Simulation summary

## an isolated pair of neutral H and Cl atoms, lowest electronic state found, relative to the separate atoms
scalar-relativistic PBE0 results
remark: not checked against measurements
interaction energy (0.25 Å apart): 285.5 eV
interaction energy (0.3 Å apart): 202.4 eV
interaction energy (0.35 Å apart): 148.0 eV
interaction energy (0.4 Å apart): 109.5 eV
interaction energy (0.45 Å apart): 81.01 eV
interaction energy (0.5 Å apart): 59.64 eV

## two-atom system of uncharged K and Se in free space, lowest-energy electronic solution found, vs. two non-interacting atoms
scalar-relativistic LDA results
remark: not checked against measurements
interaction energy (0.5 Å apart): 1208.4 eV
interaction energy (0.6 Å apart): 671.2 eV
interaction energy (0.7 Å apart): 409.3 eV
interaction energy (0.8 Å apart): 265.3 eV
interaction energy (0.9 Å apart): 175.6 eV
interaction energy (1 Å apart): 116.1 eV

## two-atom system of uncharged B and Kr in free space, lowest-energy electronic solution found, vs. two non-interacting atoms
scalar-relativistic ωB97M-V results
remark: not checked against measurements
interaction energy (0.9 Å apart): 68.69 eV
interaction energy (1 Å apart): 44.79 eV
interaction energy (1.1 Å apart): 29.16 eV
interaction energy (1.2 Å apart): 19.08 eV
interaction energy (1.3 Å apart): 12.63 eV
interaction energy (1.4 Å apart): 8.512 eV

## an isolated pair of neutral Cs and Re atoms, lowest electronic state found, relative to the separate atoms
scalar-relativistic PBE0 results
remark: not checked against measurements; lacks spin-orbit coupling, which matters here
interaction energy (2 Å apart): 4.662 eV
interaction energy (2.2 Å apart): 2.173 eV
interaction energy (2.4 Å apart): 0.870 eV
interaction energy (2.6 Å apart): 0.211 eV
interaction energy (2.8 Å apart): -0.164 eV
interaction energy (3 Å apart): -0.353 eV